DFT results

TiCoBi (F-43m, no. 216) by r2SCAN+SOC (remark: The undoped crystal's own electrons and holes change the coefficient by 10 μV/K or more up to 10¹⁹ per cm³ at 900 K, and the second set's often at heavier doping and lower temperature too. Those values hang on the gap, and on giving electrons and holes the same relaxation time. HSE06 gives these bands a gap of 1.10 eV) => undoped Seebeck coefficient at 600 K in the density-of-states scattering model 323 uV/K, undoped Seebeck coefficient at 900 K in the density-of-states scattering model 92 uV/K
SrGaAsO (P63mc) by r2SCAN+SOC => undoped Seebeck coefficient at 900 K in the density-of-states scattering model -850 uV/K